DFT results

Formula & System & Method & Remark & r(O-P) [Å] & Height along the surface normal, measured from the adsorbate-free slab's topmost heavy atom [Å] \\
\hline
amorphous SiO$_{2}$ bearing 4.1 silicon-bound CH$_{3}$ groups per square nanometer & O atom (in a molecule with no bond to the surface; bonded to P) of intact adsorbed BuPO3H2, coverage 0.69 per nm² & r2SCAN+rVV10 & one small patch, and a learned potential made the glass & 1.47 & -1.5 \\